Simulation summary

PBEsol on HSE06 geometries predicts that Hf on Al's site next to Zn on Al's site in wurtzite AlN [P63mc] (charge -1, spin 1/2, about Cs symmetry, nucleus: N with 4 Al at 1.87 to 1.90 Å, 3.66 Å from the atom with the most spin, mean of 2 alike) (remark: the sign means little, as η is near 1) has a ¹⁴N nuclear quadrupole coupling constant of -0.09 MHz.
r²SCAN on HSE06 geometries gives the aluminum-nitrogen pair (Al_{Zr}–N_{O}) in monoclinic zirconia (charge +1, spin 1/2, on the O site with 3 Zr at a mean 2.09 Å, about C1 symmetry, nucleus: N with 1 O at 1.39 Å, 1 Al at 1.93 Å and 1 Zr at 2.24 Å, part of the defect and with the most spin) (remark: this charge is never the stable one) a ¹⁴N nuclear quadrupole coupling constant of -6.50 MHz and a Voronoi spin population of the atom of 0.778 electrons.
r²SCAN on HSE06 geometries gives Al on Ga's site next to B on Ga's site in wurtzite GaN [P63mc] (charge +1, spin 1/2, about Cs symmetry, nucleus: N with 1 Al at 1.89 Å and 2 Ga at 1.94 Å, with the most spin) a ¹⁴N nuclear quadrupole coupling constant of 4.48 MHz and a Voronoi spin population of the atom of 0.767 electrons.
r²SCAN on HSE06 geometries gives Cu on B's site in BN [F-43m] (charge 0, spin 1, about C2v symmetry, nucleus: N with 3 B at 1.49 to 1.53 Å and 1 Cu at 1.79 Å, 1.79 Å from the atom with the most spin, mean of 2 alike) a ¹⁴N nuclear quadrupole coupling constant of -1.57 MHz and a Voronoi spin population of the atom of 0.132 electrons.
DD-PBE0 on HSE06 geometries predicts that the nitrogen-yttrium pair (N_{O}–Y_{Ge}) in alpha-quartz germanium dioxide [P3121] (charge +1, spin 1/2, about C1 symmetry, nucleus: N with 1 O at 1.33 Å, 1 Ge at 1.89 Å and 1 Y at 2.37 Å, part of the defect and with the most spin) (remark: a lower, rearranged state exists; the sign means little, as η is near 1) has a ¹⁴N nuclear quadrupole coupling constant of -4.58 MHz.
r²SCAN on HSE06 geometries predicts that technetium incorporated on the silicon sublattice in beta-silicon nitride [P63/m] (charge -2, spin 1/2, about C1 symmetry, nucleus: N with 2 Si at 1.64 to 1.65 Å and 1 Tc at 1.96 Å, 1.96 Å from the atom with the most spin) has a ¹⁴N nuclear quadrupole coupling constant of 0.86 MHz and a Voronoi spin population of the atom of 0.053 electrons.
r²SCAN on HSE06 geometries gives the nitrogen-hydrogen pair (N_{O}–H_{i}) in bixbyite yttrium oxide (charge -1, spin 1/2, about C1 symmetry, nucleus: N with 1 H at 1.03 Å and 4 Y at 2.32 to 2.43 Å, part of the defect, 2.43 Å from the atom with the most spin) (remark: this charge is never the stable one) a ¹⁴N nuclear quadrupole coupling constant of 2.76 MHz and a Voronoi spin population of the atom of 0.006 electrons.
r²SCAN on HSE06 geometries predicts that the nitrogen-scandium pair (N_{O}–Sc_{Hf}) in monoclinic hafnium oxide (charge -1, spin 1/2, on the O site with 4 Hf at a mean 2.20 Å, about C1 symmetry, nucleus: N with 3 Hf at 2.13 to 2.19 Å and 1 Sc at 2.53 Å, part of the defect and with the most spin) (remark: this charge is never the stable one) has a ¹⁴N nuclear quadrupole coupling constant of 6.05 MHz and a Voronoi spin population of the atom of 0.779 electrons.
r²SCAN on HSE06 geometries gives the arsenic-nitrogen pair (As_{C}–N_{C}) in cubic carbon [Fd-3m] (charge +1, spin 1/2, about Cs symmetry, nucleus: N with 2 C at 1.44 Å and 1 As at 1.71 Å, part of the defect, 2.05 Å from the atom with the most spin) a ¹⁴N nuclear quadrupole coupling constant of -5.08 MHz and a Voronoi spin population of the atom of 0.160 electrons.